Simulation summary

compound & case & method & remark & C_Q(¹⁷O) [MHz] \\
\hline
amorphous InGaZnO4 & O atom (bonded to 3 In and 1 Ga; 3.61 Å from the defect) at an O vacancy holding one H (charge +1; as H on metal; the missing O was bonded to 1 In and 3 Zn; nearest metals Zn at 1.9 Å, Zn at 2.0 Å, In at 2.0 Å, Zn at 2.8 Å and Zn at 3.3 Å) & HSE06 on r2SCAN geometries & such values missed their lab check; a learned potential made the glass; includes a lasting rearrangement of the glass & -1.68 \\